Computed values

crystal	space group	case	functional	remark	result	measured
In3GaO6	R3	+3.38% shear strain between [0001] and [11-20]	PBE+D3(BJ)	doubtful	hole mass (harmonic mean over directions) 1.704 m_e	-
NaCu3O2	R-3m, no. 166	-	r2SCAN+D4	-	hole mass (harmonic mean over directions) 0.806 m_e	-
InGa2Al3P6	P31m, no. 157	-	r2SCAN+D3(BJ)	-	hole mass (harmonic mean over directions) 0.340 m_e; shear modulus (Hill average) 49.09 GPa; Young's modulus (Hill average) 124.2 GPa; elastic constant C11 160.5 GPa; elastic constant C12 60.25 GPa	-
Ga3AlAs4	Amm2	-3% uniaxial strain along [001]	PBE	-	hole mass (harmonic mean over directions) 0.073 m_e; energy relative to the unstrained cell 4.892 meV/atom; uniaxial stress, positive in tension -2.092 GPa	-
Ga2Al3As4P	R3m, no. 160	-	PBE	-	hole mass (harmonic mean over directions) 0.179 m_e	-
15R-ZnS	-	-3.6% uniaxial strain along [11-20]	mBJ	-	hole mass (harmonic mean over directions) 0.625 m_e	unstrained ZnS (phase not stated): hole mass = 0.58 m_e
MgZnSSe	P3m1, no. 156	+2% biaxial strain in the (0001) plane, other dimensions held	PBE	-	hole mass (harmonic mean over directions) 0.470 m_e; energy relative to the unstrained cell 6.822 meV/atom; mean in-plane stress, positive in tension 2.358 GPa	-
MgCdZnO3	P3m1, no. 156	+1.5% uniaxial strain along [1-100], other dimensions held	PBE	doubtful	hole mass (harmonic mean over directions) 1.145 m_e	-
Al2PAs	Pm, no. 6	-	r2SCAN	-	hole mass (harmonic mean over directions) 0.310 m_e	-
Zn2MgWO6	I4/m, no. 87	-	PBE	doubtful	hole mass (harmonic mean over directions) 5.234 m_e	-
GaAlAsSb	R3m, no. 160	-	PBE	doubtful: the gap is so narrow that the bands may be inverted	hole mass (harmonic mean over directions) 0.072 m_e	-
TlF	-	sheet	GLLB-SC	doubtful	hole mass (harmonic mean over directions) 2.014 m_e	-